First-principles data

r²SCAN molecular dynamics run on initially bare Ru(0001), then modified (added O: 7.9 per nm²), recoil ejection of O from the surface, kick along the outward normal to the O atom, which has 3 O-Ru bonds to the surface and is outermost, 0.76 nm² cell at 0 K, one trajectory after a recoil of 5.819 eV finished: force pulling the O back (at 6.74 fs) = 4.77 eV/Å, force pulling the O back (at 15.64 fs) = 3.14 eV/Å, force pulling the O back (at 29.13 fs) = 1.16 eV/Å, force pulling the O back (at 43.7 fs) = 0.60 eV/Å, force pulling the O back (at 67.7 fs) = 0.21 eV/Å
r²SCAN molecular dynamics run on bare (110) surface of rutile TiO2, recoil ejection of O from the surface, outward normal impulse on the oxygen atom, bound to the surface via 3 titanium neighbors and recessed 1.11 Å from the highest atom, recoil energy 11.02 eV, one trajectory in a 1.15 nm² cell at 0 K finished: force pulling the O back (at 4.73 fs) = 3.06 eV/Å, force pulling the O back (at 9.81 fs) = 5.55 eV/Å, force pulling the O back (at 14.77 fs) = 5.80 eV/Å, force pulling the O back (at 22.36 fs) = 2.75 eV/Å, force pulling the O back (at 31.95 fs) = 1.83 eV/Å, force pulling the O back (at 43.61 fs) = 0.96 eV/Å